alpha-alumina, Cd$_{Al}$ defect, charge 0, spin 1/2, about C1 symmetry, nucleus: O with 3 Al at 1.81 to 1.93 Å and 1 Cd at 2.06 Å, 2.99 Å from the atom with the most spin
functional: PBEsol on HSE06 geometries
¹⁷O Fermi contact term: -2.67 MHz
axial component of the ¹⁷O hyperfine tensor, (A∥ − A$_{iso}$)/2: -10.2 MHz
¹⁷O nuclear quadrupole coupling e²Qq/h: 1.99 MHz
spin density integrated over the atom's Voronoi cell: 0.060 electrons

baddeleyite-type hafnium oxide, F$_{O}$-Nb$_{Hf}$ associate, charge 0, spin 1, on the O site with 3 Hf at a mean 2.08 Å, about C1 symmetry, nucleus: O with 3 Hf at 2.12 to 2.24 Å and 1 Nb at 2.21 Å, 2.21 Å from the atom with the most spin
functional: r²SCAN on HSE06 geometries
remark: in a test radical the isotropic part was over 25% off the all-electron value
¹⁷O Fermi contact term: -2.56 MHz
axial component of the ¹⁷O hyperfine tensor, (A∥ − A$_{iso}$)/2: -2.29 MHz

m-zirconia, Al$_{Zr}$-N$_{O}$ associate, charge -1, spin 1/2, on the O site with 3 Zr at a mean 2.09 Å, about C1 symmetry, nucleus: O with 3 Zr at 2.04 to 2.17 Å, 2.98 Å from the atom with the most spin
functional: r²SCAN on HSE06 geometries
remark: this charge is never the stable one; in a test radical the isotropic part was over 25% off the all-electron value
¹⁷O Fermi contact term: -6.41 MHz
axial component of the ¹⁷O hyperfine tensor, (A∥ − A$_{iso}$)/2: -4.00 MHz